Calculated properties

low-density a-InGaZnO4 model with ρ = 4.75 g·cm⁻³, Ga atom (bonded to 5 O; to 4 O without the defect; 2.81 Å from the defect) at an O vacancy holding two H (charge +2; as one H on metal and a hydroxyl; the missing O was bonded to 1 Ga and 2 Zn; nearest metals Ga at 1.8 Å, Zn at 2.5 Å, Zn at 2.8 Å, In at 3.1 Å and Ga at 3.7 Å)
functional: LAK on r2SCAN geometries
remark: such values missed their lab check; a learned potential made the glass; the sign means little, as η is near 1
⁷¹Ga quadrupole coupling constant (C_Q): -23.2 MHz